Q: What does TASK on r2SCAN+rVV10 geometries give for 2H-WS2 (P63/mmc) with Si on 2.08% of the S sites (7.7×10²⁰ cm⁻³) (bulk layered crystal, periodic array of neutral dopants, at the undoped r2SCAN+rVV10 lattice, no spin-orbit coupling) (remark: not checked against measurements)?
A: The calculated forbidden energy gap of the dopant-free host is 1.374 eV and the calculated doped-supercell band gap (filled to empty bands, sampled k-points) is 0.382 eV.

Task: estimate the LAK on r2SCAN geometries result for Al-doped InAs (F-43m, 5.6×10²⁰ cm⁻³, 3.12% of In sites substituted) (periodic array of neutral dopants, at the undoped r2SCAN+rVV10 lattice, no spin-orbit coupling) (remark: not checked against measurements).
Answer: calculated forbidden energy gap of the dopant-free host 0.588 eV and calculated doped-supercell band gap (filled to empty bands, sampled k-points) 0.612 eV

Task: estimate the LAK on r2SCAN geometries result for Mg-doped SiGe (F-43m, 3.7×10²⁰ cm⁻³, 1.56% of Si sites substituted) (ordered alloy, periodic array of neutral dopants, at the undoped r2SCAN lattice, no spin-orbit coupling) (remark: not checked against measurements).
Answer: calculated forbidden energy gap of the dopant-free host 1.111 eV

Q: What does TASK on r2SCAN geometries give for rutile GeO2 (P42/mnm) with H/(H+O) = 1.04% (7.5×10²⁰ cm⁻³) (periodic array of neutral dopants, at the undoped r2SCAN lattice, no spin-orbit coupling) (remark: not checked against measurements)?
A: The calculated forbidden energy gap of the dopant-free host is 3.378 eV.